Relaxed structures from a DFT study of these cases:
- a single Rh adatom on W(110), with half a layer of O in threefold hollows (2×1)
- a 2-atom Rh cluster on W(110), with half a layer of O in threefold hollows (2×1)
- a 3-atom Rh cluster on W(110), with half a layer of O in threefold hollows (2×1)

They can include metastable forms and reference structures, such as a clean host or a free molecule. Learned potentials proposed many of the starting structures, and made any amorphous part.

A slab (O8RhW64), relaxed in r2SCAN+rVV10 with the first 32 atoms held:
73
Lattice="10.9511 0 0 -3.6504 10.3248 0 0 0 26.4" pbc="T T F"
W 0.913 1.291 2
W 3.65 1.291 2
W 6.388 1.291 2
W 9.126 1.291 2
W 0 3.872 2
W 2.738 3.872 2
W 5.476 3.872 2
W 8.213 3.872 2
W -0.913 6.453 2
W 1.825 6.453 2
W 4.563 6.453 2
W 7.301 6.453 2
W -1.825 9.034 2
W 0.913 9.034 2
W 3.65 9.034 2
W 6.388 9.034 2
W 0 0 4.235
W 2.738 0 4.235
W 5.476 0 4.235
W 8.213 0 4.235
W -0.913 2.581 4.235
W 1.825 2.581 4.235
W 4.563 2.581 4.235
W 7.301 2.581 4.235
W -1.825 5.162 4.235
W 0.913 5.162 4.235
W 3.65 5.162 4.235
W 6.388 5.162 4.235
W -2.738 7.744 4.235
W 0 7.744 4.235
W 2.738 7.744 4.235
W 5.476 7.744 4.235
W 3.644 1.315 6.433
W 7.284 6.441 6.445
W 0.893 1.307 6.484
W 6.38 1.3 6.498
W 9.111 1.3 6.482
W -0.027 3.895 6.492
W 2.718 3.893 6.473
W 5.47 3.88 6.498
W 8.205 3.873 6.466
W -0.931 6.463 6.497
W 1.792 6.472 6.465
W 4.548 6.457 6.493
W -1.824 9.03 6.489
W 3.634 9.047 6.509
W 6.376 9.035 6.468
W 0.892 9.052 6.501
W 1.84 2.599 8.622
W -3.642 10.309 8.635
W 2.677 0.1 8.668
W 5.348 0.124 8.704
W 4.474 2.643 8.67
W 7.271 2.577 8.687
W 9.964 2.59 8.73
W 6.411 5.132 8.714
W 0.906 5.177 8.709
W 9.037 5.212 8.659
W 3.558 5.297 8.68
W 5.479 7.687 8.702
W 2.663 7.788 8.675
W 8.121 7.775 8.66
W 4.592 10.295 8.741
W -0.031 7.787 8.787
O 0.517 3.495 9.848
O 9.713 0.909 9.906
O 6.878 0.952 9.872
O 5.859 3.495 9.858
O 4.999 6.036 9.879
O -0.49 6.072 9.882
O 4.14 8.612 9.871
O 1.409 8.746 9.911
Rh -1.867 9.062 10.501

A slab (O8RhW64), relaxed in RPBE with the first 32 atoms held:
73
Lattice="10.9511 0 0 -3.6504 10.3248 0 0 0 26.4" pbc="T T F"
W 0.913 1.291 2
W 3.65 1.291 2
W 6.388 1.291 2
W 9.126 1.291 2
W 0 3.872 2
W 2.738 3.872 2
W 5.476 3.872 2
W 8.213 3.872 2
W -0.913 6.453 2
W 1.825 6.453 2
W 4.563 6.453 2
W 7.301 6.453 2
W -1.825 9.034 2
W 0.913 9.034 2
W 3.65 9.034 2
W 6.388 9.034 2
W 0 0 4.235
W 2.738 0 4.235
W 5.476 0 4.235
W 8.213 0 4.235
W -0.913 2.581 4.235
W 1.825 2.581 4.235
W 4.563 2.581 4.235
W 7.301 2.581 4.235
W -1.825 5.162 4.235
W 0.913 5.162 4.235
W 3.65 5.162 4.235
W 6.388 5.162 4.235
W -2.738 7.744 4.235
W 0 7.744 4.235
W 2.738 7.744 4.235
W 5.476 7.744 4.235
W 0.892 1.307 6.525
W 3.644 1.314 6.478
W 6.379 1.298 6.547
W 9.11 1.303 6.528
W -0.026 3.895 6.538
W 2.718 3.894 6.515
W 5.47 3.879 6.544
W 8.205 3.874 6.511
W 7.283 6.444 6.488
W -0.931 6.464 6.546
W 1.792 6.474 6.511
W 4.547 6.458 6.54
W -1.827 9.032 6.537
W 6.373 9.037 6.513
W 3.634 9.046 6.555
W 0.892 9.051 6.551
W 1.83 2.605 8.701
W 9.033 5.218 8.744
W 8.113 7.78 8.746
W 7.3 10.319 8.72
W 2.668 0.105 8.755
W 5.343 0.124 8.794
W 7.262 2.581 8.775
W 9.96 2.596 8.819
W 4.465 2.65 8.754
W 6.4 5.139 8.799
W 0.896 5.183 8.797
W 3.554 5.299 8.764
W 5.469 7.696 8.786
W 2.66 7.798 8.766
W 4.578 10.306 8.829
W -0.048 7.798 8.881
O 9.714 0.914 10.035
O 6.867 0.96 9.999
O 0.524 3.491 9.977
O 5.855 3.498 9.981
O 4.997 6.042 10.004
O -0.491 6.073 10.014
O 4.147 8.621 9.999
O 1.401 8.739 10.042
Rh -1.891 9.076 10.632

A slab (O8RhW64), relaxed in PBEsol with the first 32 atoms held:
73
Lattice="10.9511 0 0 -3.6504 10.3248 0 0 0 26.4" pbc="T T F"
W 0.913 1.291 2
W 3.65 1.291 2
W 6.388 1.291 2
W 9.126 1.291 2
W 0 3.872 2
W 2.738 3.872 2
W 5.476 3.872 2
W 8.213 3.872 2
W -0.913 6.453 2
W 1.825 6.453 2
W 4.563 6.453 2
W 7.301 6.453 2
W -1.825 9.034 2
W 0.913 9.034 2
W 3.65 9.034 2
W 6.388 9.034 2
W 0 0 4.235
W 2.738 0 4.235
W 5.476 0 4.235
W 8.213 0 4.235
W -0.913 2.581 4.235
W 1.825 2.581 4.235
W 4.563 2.581 4.235
W 7.301 2.581 4.235
W -1.825 5.162 4.235
W 0.913 5.162 4.235
W 3.65 5.162 4.235
W 6.388 5.162 4.235
W -2.738 7.744 4.235
W 0 7.744 4.235
W 2.738 7.744 4.235
W 5.476 7.744 4.235
W 3.646 1.317 6.423
W 7.282 6.441 6.432
W 0.892 1.309 6.472
W 6.379 1.299 6.484
W 9.111 1.302 6.468
W -0.029 3.895 6.477
W 2.718 3.896 6.46
W 5.469 3.881 6.484
W 8.204 3.874 6.455
W -0.932 6.463 6.484
W 1.789 6.474 6.453
W 4.546 6.458 6.477
W -1.826 9.031 6.481
W 3.634 9.048 6.493
W 6.374 9.036 6.458
W 0.892 9.053 6.489
W 2.678 0.11 8.645
W 1.832 2.605 8.599
W 9.037 5.22 8.638
W 8.114 7.77 8.636
W -3.642 10.312 8.618
W 5.345 0.127 8.686
W 7.26 2.578 8.662
W 9.959 2.591 8.709
W 4.47 2.653 8.65
W 6.401 5.136 8.688
W 0.898 5.181 8.683
W 3.56 5.301 8.655
W 5.47 7.691 8.677
W 2.663 7.798 8.653
W 4.58 10.303 8.716
W -0.045 7.798 8.767
O 0.513 3.498 9.822
O 5.865 3.499 9.836
O 4.14 8.617 9.849
O 9.708 0.909 9.879
O 6.874 0.955 9.851
O 5.001 6.04 9.857
O -0.484 6.076 9.856
O 1.404 8.745 9.885
Rh -1.873 9.065 10.46

A slab (O8Rh2W64), relaxed in r2SCAN+rVV10 with the first 32 atoms held:
74
Lattice="10.9511 0 0 -3.6504 10.3248 0 0 0 26.4" pbc="T T F"
W 0.913 1.291 2
W 3.65 1.291 2
W 6.388 1.291 2
W 9.126 1.291 2
W 0 3.872 2
W 2.738 3.872 2
W 5.476 3.872 2
W 8.213 3.872 2
W -0.913 6.453 2
W 1.825 6.453 2
W 4.563 6.453 2
W 7.301 6.453 2
W -1.825 9.034 2
W 0.913 9.034 2
W 3.65 9.034 2
W 6.388 9.034 2
W 0 0 4.235
W 2.738 0 4.235
W 5.476 0 4.235
W 8.213 0 4.235
W -0.913 2.581 4.235
W 1.825 2.581 4.235
W 4.563 2.581 4.235
W 7.301 2.581 4.235
W -1.825 5.162 4.235
W 0.913 5.162 4.235
W 3.65 5.162 4.235
W 6.388 5.162 4.235
W -2.738 7.744 4.235
W 0 7.744 4.235
W 2.738 7.744 4.235
W 5.476 7.744 4.235
W 7.286 6.445 6.44
W 0.899 1.304 6.481
W 3.655 1.319 6.46
W 6.378 1.307 6.51
W 9.113 1.301 6.477
W -0.019 3.889 6.491
W 2.728 3.891 6.471
W 5.481 3.893 6.49
W 8.215 3.874 6.467
W -0.93 6.457 6.497
W 1.791 6.471 6.466
W 4.548 6.464 6.487
W -1.836 9.014 6.463
W 6.371 9.035 6.465
W 0.887 9.054 6.506
W 3.624 9.052 6.504
W 1.843 2.596 8.63
W 7.298 10.297 8.618
W 2.665 0.053 8.661
W 7.276 2.589 8.689
W 9.99 2.578 8.731
W 4.51 2.677 8.718
W 6.414 5.146 8.703
W 0.923 5.153 8.715
W 9.044 5.211 8.657
W 3.567 5.29 8.672
W 5.471 7.694 8.7
W 2.65 7.802 8.672
W 8.108 7.754 8.653
W 4.568 10.305 8.738
W 5.353 0.121 8.765
W -0.051 7.783 8.783
O 9.697 0.895 9.899
O 6.889 0.966 9.902
O 0.505 3.494 9.865
O 5.931 3.546 9.889
O 4.992 6.045 9.872
O -0.468 6.063 9.875
O 4.136 8.616 9.873
O 1.402 8.723 9.931
Rh 3.52 1.32 10.548
Rh -1.922 9.027 10.502

A slab (O8Rh2W64), relaxed in RPBE with the first 32 atoms held:
74
Lattice="10.9511 0 0 -3.6504 10.3248 0 0 0 26.4" pbc="T T F"
W 0.913 1.291 2
W 3.65 1.291 2
W 6.388 1.291 2
W 9.126 1.291 2
W 0 3.872 2
W 2.738 3.872 2
W 5.476 3.872 2
W 8.213 3.872 2
W -0.913 6.453 2
W 1.825 6.453 2
W 4.563 6.453 2
W 7.301 6.453 2
W -1.825 9.034 2
W 0.913 9.034 2
W 3.65 9.034 2
W 6.388 9.034 2
W 0 0 4.235
W 2.738 0 4.235
W 5.476 0 4.235
W 8.213 0 4.235
W -0.913 2.581 4.235
W 1.825 2.581 4.235
W 4.563 2.581 4.235
W 7.301 2.581 4.235
W -1.825 5.162 4.235
W 0.913 5.162 4.235
W 3.65 5.162 4.235
W 6.388 5.162 4.235
W -2.738 7.744 4.235
W 0 7.744 4.235
W 2.738 7.744 4.235
W 5.476 7.744 4.235
W 0.899 1.304 6.522
W 3.653 1.318 6.51
W 9.111 1.302 6.522
W -0.019 3.887 6.537
W 2.726 3.893 6.515
W 5.48 3.891 6.535
W 8.213 3.875 6.512
W 7.284 6.447 6.481
W -0.929 6.458 6.545
W 1.79 6.472 6.51
W 4.546 6.464 6.534
W -1.838 9.017 6.509
W 6.368 9.037 6.509
W 6.376 1.305 6.561
W 0.886 9.054 6.558
W 3.623 9.053 6.552
W 1.832 2.603 8.714
W 9.04 5.214 8.741
W 8.101 7.755 8.734
W 7.29 10.303 8.703
W 2.654 0.06 8.756
W 7.27 2.592 8.776
W 9.985 2.582 8.815
W 4.499 2.687 8.804
W 0.911 5.162 8.8
W 6.402 5.151 8.786
W 3.561 5.293 8.754
W 5.461 7.702 8.784
W 2.649 7.812 8.764
W 4.557 10.315 8.827
W 5.346 0.123 8.869
W -0.065 7.794 8.876
O 9.702 0.897 10.027
O 6.886 0.973 10.032
O 0.506 3.494 9.991
O 5.939 3.552 10.011
O -0.473 6.066 10.004
O 4.988 6.05 9.996
O 4.144 8.626 10.003
O 1.396 8.709 10.068
Rh -1.957 9.031 10.635
Rh 3.5 1.343 10.682

A slab (O8Rh2W64), relaxed in PBEsol with the first 32 atoms held:
74
Lattice="10.9511 0 0 -3.6504 10.3248 0 0 0 26.4" pbc="T T F"
W 0.913 1.291 2
W 3.65 1.291 2
W 6.388 1.291 2
W 9.126 1.291 2
W 0 3.872 2
W 2.738 3.872 2
W 5.476 3.872 2
W 8.213 3.872 2
W -0.913 6.453 2
W 1.825 6.453 2
W 4.563 6.453 2
W 7.301 6.453 2
W -1.825 9.034 2
W 0.913 9.034 2
W 3.65 9.034 2
W 6.388 9.034 2
W 0 0 4.235
W 2.738 0 4.235
W 5.476 0 4.235
W 8.213 0 4.235
W -0.913 2.581 4.235
W 1.825 2.581 4.235
W 4.563 2.581 4.235
W 7.301 2.581 4.235
W -1.825 5.162 4.235
W 0.913 5.162 4.235
W 3.65 5.162 4.235
W 6.388 5.162 4.235
W -2.738 7.744 4.235
W 0 7.744 4.235
W 2.738 7.744 4.235
W 5.476 7.744 4.235
W 3.656 1.323 6.45
W 7.285 6.445 6.428
W 0.896 1.305 6.469
W 6.376 1.307 6.497
W 9.111 1.302 6.464
W -0.021 3.889 6.477
W 2.727 3.894 6.461
W 5.481 3.894 6.476
W 8.214 3.876 6.455
W -0.93 6.457 6.484
W 1.789 6.472 6.455
W 4.546 6.465 6.472
W -1.84 9.012 6.451
W 6.368 9.036 6.454
W 0.887 9.054 6.493
W 3.623 9.054 6.488
W 2.661 0.057 8.628
W 1.834 2.6 8.61
W 9.044 5.22 8.636
W 3.568 5.293 8.649
W 2.653 7.813 8.65
W 8.103 7.751 8.631
W 7.295 10.297 8.602
W 5.348 0.126 8.75
W 7.267 2.591 8.666
W 9.983 2.579 8.708
W 4.505 2.691 8.701
W 0.914 5.159 8.687
W 6.404 5.151 8.677
W 5.463 7.697 8.676
W 4.559 10.312 8.715
W -0.062 7.795 8.761
O 0.501 3.499 9.837
O -0.464 6.069 9.849
O 9.693 0.896 9.873
O 6.886 0.969 9.88
O 5.939 3.551 9.866
O 4.995 6.049 9.851
O 4.136 8.62 9.853
O 1.397 8.725 9.904
Rh 3.502 1.321 10.51
Rh -1.919 9.044 10.466
